First-principles data

At the transition-state theory on rev-vdW-DF2//r²SCAN+rVV10 level, the reaction Ru(tmm)(CO)3 → C7H5O3Ru* + H* (by C-H scission; Ru(tmm)(CO)3 = tricarbonyl(trimethylenemethane)ruthenium) on native oxide of tungsten, modeled as amorphous WO3 with 4.1 OH per nm² (1.46 nm² slab cell, gas phase at 10 Pa) (remark: this method missed its lab check on sticking probabilities; one patch of a glass that a learned potential made; with estimated vibrations) shows a log10 of the rate constant of the reaction from the adsorbed state in s⁻¹ (250 °C) of -5.0.

According to r²SCAN + transition-state theory with a kT/h prefactor, a Si dangling bond (backed by two Si and one Ge, a centre of the Pb family) near the interface of SiO2 on Si0.75Ge0.25(001) strained to Si (0.9 Å into the Si0.75Ge0.25 from interface 1, total charge 0, reaction: Si-H + H2O → Si-OH + H2) (remark: one path at one site in one model; an end point may not be fully relaxed; the reactants have a lower arrangement; not checked against measurements) has a log10 of the zero-point-corrected forward rate per second (at 125 °C) of -2.6 and a log10 of the zero-point-corrected forward rate per second (at 400 °C) of 4.0.

At the ωB97M-V//ωB97X-D3(BJ) level, the gas-phase dissociation C2F5CN⁻ (much stretched) → CF3CFCN⁻ + F (parent molecule: pentafluoropropionitrile) (remark: not checked against measurements) shows a dissociation energy at 0 K of 2.30 eV.

At the ωB97M-V//ωB97X-D3(BJ) level, the gas-phase dissociation YO(OH)⁺ → YO⁺ + OH (remark: not checked against measurements) shows a dissociation energy at 0 K of 2.67 eV.

At the PBEsol ΔSCF on HSE06 geometries level, a Si atom (bonded to 1 N at 1.82 Å and 3 Si at 2.37 to 2.42 Å; bonded to the added N; 2.0 Å into the Si from the interface) at a Si dangling bond (backed by three Si, a centre of the Pb family) with N in place of the Si (charge 0; 1.1 Å into the Si from the interface) in a stack of SiO2/Si(001) (model 3) (remark: atoms' shifts narrowly missed their lab check; one small model of the interface; the frozen core made Si's shifts 12% too large in test molecules) shows a core-level Si 2p binding-energy shift (relative to the mean line inside the Si without the defect) of 0.72 eV, an initial-state part of the Si 2p shift (relative to the mean line inside the Si without the defect) of 0.55 eV and a final-state (screening) part of the Si 2p shift (relative to the mean line inside the Si without the defect) of 0.17 eV.

According to DD-PBE0 on HSE06 geometries, the (N_{C}–Vac_{C}) defect complex in diamond (C) (charge -2, spin 1/2, about Cs symmetry, nucleus: C with 4 C at 1.53 to 1.55 Å, 2.45 Å from the atom with the most spin, mean of 2 alike, the lower in isotropic coupling's size of 2 such) has an isotropic ¹³C hyperfine coupling a of 21.0 MHz, an axial ¹³C hyperfine coupling b (A∥ = a + 2b) of 2.56 MHz and a net spin on the atom (in its Voronoi cell) of 0.020 electrons.

According to HSE06 on r²SCAN+rVV10 geometries, an SnS-type monolayer of GeSe (at +2% biaxial strain, relaxed from a polar start) (remark: not checked against measurements) has an in-plane 2D polarization of 478 pC/m and an effective charge of a metal atom over its polar displacement of 4.2 e.

At the HSE06 hybrid DFT level, the (B_{Ge}–H_{i}) defect complex in zincblende Si0.5Ge0.5 (ordered alloy, ground-state structure in each charge state) (remark: the pair may not be bound; not checked against measurements) shows a lowest principal value of the elastic dipole (positive if it expands the crystal) (charge -2, Fermi level at the valence band top) of -11.3 eV, a middle principal value of the elastic dipole (positive if it expands the crystal) (charge -2, Fermi level at the valence band top) of -10.4 eV and a highest principal value of the elastic dipole (positive if it expands the crystal) (charge -2, Fermi level at the valence band top) of -9.8 eV.

According to rev-vdW-DF2, the band of the antisymmetric C-H stretch of CH3 bonded to Si (6 modes per cell) at the reacting site after the step O-H* + SiMe3Cl → O-SiMe3* + HCl on amorphous SiO2 surface carrying 4.1 × 10¹⁴ OH/cm² (A_cell = 1.5 nm²) (remark: not checked against measurements; one small patch, and a learned potential made the glass; the product may have lower forms) has an infrared intensity (per cell, field normal to the surface) of 11 km/mol.

According to transition-state theory on r²SCAN+rVV10 (no better than guessing on published processes), the initial uptake of Mo(C6H6)2 with no inhibitor on bare Mo(110) versus hydroxylated monoclinic ZrO2(-111), with 4.5 bridging OH per nm² (precursor at 10 Pa) (remark: this method missed its lab check on sticking probabilities; first steps on ideal surfaces, not a film's selectivity; this approach missed its lab check on selectivity; uptake on Mo(110) may be too high; uptake on ZrO2 is rough) has a log10 of the uptake rate on Mo(110) over that on ZrO2 (150 °C) of 22.2, a log10 of the uptake rate on Mo(110) over that on ZrO2 (250 °C) of 18.8 and a log10 of the uptake rate on Mo(110) over that on ZrO2 (350 °C) of 16.4.

According to PBEsol on HSE06 geometries, N on O's site next to interstitial H in β-Ga2O3 in C2/m (charge +1, spin 1/2, on the O site with 3 Ga at a mean 1.87 Å, about C1 symmetry, nucleus: Ga with 5 O at 1.95 to 2.11 Å and 1 N at 1.96 Å, 1.96 Å from the atom with the most spin) (remark: this charge is never the stable one; the sign means little, as η is near 1) has a quadrupole coupling eQVzz/h of ⁶⁹Ga of -21.6 MHz.

According to RPBE//r²SCAN+rVV10, initially bare β-Si3N4(10-10), after replacing 1.5 N per nm² by 3 F each (1.32 nm² cell) (remark: a rebuilt layer, which a real surface needn't reach) has a shift of the vacuum level from the unmodified surface (against the potential deep in the slab) of 0.40 eV.